First-principles data

| Formula | Space group | Theory | Mass per unit volume [g/cc] | Energy relative to competing phases [meV/atom] | Cohesion energy [eV atom⁻¹] |
|---|---|---|---|---|---|
| Be2SiON2 | Cmc21 | DFT (r2SCAN) | 3.17 | 28 | 6.01 |